DFT results

DFT-PBE run on C1 Hf2 N1 in R-3m, uniaxial strain ε = +1% along [100] finished: density of states within about 0.2 eV of the Fermi energy = 0.228 states/eV per atom, average electron speed at the Fermi level = 8.802 10⁵ m/s, E_strained − E_unstrained = 1.602 meV atom⁻¹, axial stress under uniaxial loading (tensile positive) = 4.291 GPa